Computed values

With TM, we obtain for the (11-20) surface of AgCuIn2Ni2 (P3m1) (8.7 Å thick layer) a work function of 4.4 eV. Calculations on an atomically thin sheet of Nb2Te6Zr (C2/m) (2 monolayers) with HLE17 yield a work function of 6.0 eV.